With HSE06-D3(BJ)//r2SCAN+rVV10, we obtain for the reaction O-Sn(NMe2)(OH)2* + H2O → O-Sn(OH)3* + HNMe2 (co-reactant's ligand exchange; following O-H* + Sn(NMe2)4 → O-Sn(NMe2)3* + HNMe2 and then O-Sn(NMe2)3* + H2O → O-Sn(NMe2)2(OH)* + HNMe2 and then O-Sn(NMe2)2(OH)* + H2O → O-Sn(NMe2)(OH)2* + HNMe2; the grafted Sn is bonded to one O of the surface) on (101) face of α-cristobalite (SiO2) bearing 4.9 single silanols (≡Si–OH) per square nanometre (A_cell = 1.63 nm²) (remark: not checked against measurements) an energy change on reactant adsorption (adsorbed minus separated) of -0.61 eV, an energy of reaction ΔE_r (reactants and products both separated) of -0.02 eV, a ΔE_rxn from separated reactants to products still adsorbed on the surface of -1.23 eV and an energy change on desorption of the product molecule (adsorbed → gas) of 1.21 eV. With HSE06 (partly with r2SCAN force constants) + T-matrix and Boltzmann transport, we obtain for Cr on Al's site in zinc-blende AlAs in F-43m (charge -1, 4 unpaired electrons, no free-carrier scattering, 1e20 defects/cm³) (remark: the same calculation in r2SCAN missed its lab check on dopants that give free carriers; the defect's scattering is probably a little low; leaves out scattering by the defect's spin or reorientation; from a small supercell, whose images affect the defect strongly; the force constants are rough) an average inverse relaxation time for phonon-defect scattering at 0.5 THz of 0.46 ns⁻¹, an average inverse relaxation time for phonon-defect scattering at 1 THz of 24 ns⁻¹, an average inverse relaxation time for phonon-defect scattering at 1.5 THz of 160 ns⁻¹, an average inverse relaxation time for phonon-defect scattering at 2 THz of 120 ns⁻¹, an average inverse relaxation time for phonon-defect scattering at 3 THz of 80 ns⁻¹ and an average inverse relaxation time for phonon-defect scattering at 4 THz of 66 ns⁻¹. With r2SCAN+rVV10, we obtain for the initially clean α-MoO3(010) surface with 0.8 O atoms per nm² each replaced by 2 Cl (1.29 nm² slab cell) (remark: a rebuilt layer, which a real surface needn't reach; the slab may be too thin) a vacuum level offset between the modified and unmodified surfaces (modified minus unmodified), referenced to the bulk-like region of the slab of -0.20 eV. Calculations on O-adsorbed cubic TaN(100) (θ = 7.8 O/nm², initially adsorbate-free surface) (0.77 nm² slab cell) with r2SCAN+rVV10 (remark: a rebuilt layer, which a real surface needn't reach; from a provisional projection; r2SCAN+rVV10's magnetism here may be an artefact; the starting surface has a lower form) yield an arithmetic mean of the O-Ta ICOHP over added O atoms bonded to 2 Ta of -6.82 eV and a mean O-Ta bond order (ICOBI) for added O bonded to 2 Ta of 0.88. With DD-PBE0 on HSE06 geometries, we obtain for a tungsten atom occupying a hafnium lattice site adjacent to a zirconium vacancy defect in ordered Hf0.5Zr0.5O2 in Pc (polar orthorhombic phase, Hf and Zr in alternate (001) planes, charge -1, spin 1/2, about C1 symmetry, nucleus: W with 7 O at 1.82 to 2.38 Å, part of the defect, 4.86 Å from the atom with the most spin) (remark: transition-metal guests' couplings missed their lab check; this charge is never the stable one; the PAW potential made test molecules' isotropic parts too large; the isotropic part lacks core polarization) a ¹⁸³W isotropic hyperfine coupling constant of -0.04 MHz. With DFT (r2SCAN), we obtain for an O vacancy with 2 N in place of 2 O beside it near the interface of amorphous SiO2 on amorphous InGaZnO4 (model 2) (0.5 Å into the amorphous InGaZnO4 from interface 2) (remark: one site in one model; the glass itself may hold the carrier; involves a charge at which two N have bonded as N2 or its anion; a nearby site is lower; a lower state of another sort isn't counted; the defect moves or rebonds away from this site; includes a wider rearrangement of the stack; an unsure charge correction; the same calculation in HSE06 missed its lab check) a (+3/0) charge transition level above the VBM of amorphous InGaZnO4 of 0.82 eV. With r2SCAN+rVV10, we obtain for Sc-doped polar orthorhombic Hf0.25Zr0.75O2 (Pca2₁) with Sc on 12.5% of cation sites and charge-compensating vacancies on 3.12% of O sites (zero stress, single Zr21Hf7Sc4O62 SQS, single domain, axis 1 ∥ long axis, axis 3 ∥ P (fluorite reference)) (remark: not checked against measurements) a piezoelectric strain coefficient d31 of 10.0 pm/V, a piezoelectric strain coefficient d32 of -8.2 pm/V, a piezoelectric strain coefficient d15 of 2.6 pm/V and a piezoelectric strain coefficient d24 of 15.1 pm/V. Calculations on Zr on Hf's site next to a vacancy of O in monoclinic HfO2 in P21/c (charge +1, spin 1/2, on the O site with 3 Hf at a mean 2.08 Å, about C1 symmetry, nucleus: O with 3 Hf at 2.04 to 2.17 Å, 3.73 Å from the atom with the most spin) with r2SCAN on HSE06 geometries (remark: in a test radical the isotropic part was over 25% off the all-electron value) yield a ¹⁷O Fermi contact term of -9.99 MHz and an anisotropic ¹⁷O hyperfine coupling constant b (A∥ = a + 2b) of -1.95 MHz.